| formula | case | theory | shortest distance from the central silicon atom to a ligand carbon atom [Å] | longest Si–C distance from the central atom to a ligand [Å] | shortest distance from the central silicon atom to a ligand oxygen atom [Å] | longest Si–O distance from the central atom to a ligand [Å] | min ∠C-Si-C [°] | largest angle subtended at Si by two C atoms [°] |
|---|---|---|---|---|---|---|---|---|
| gaseous SiMe3(hfac)⁻ | doublet, anion of: (hexafluoroacetylacetonato)trimethylsilane | ωB97X-D3(BJ) | 1.864 | 1.883 | 1.664 | 3.088 | 108 | 114 |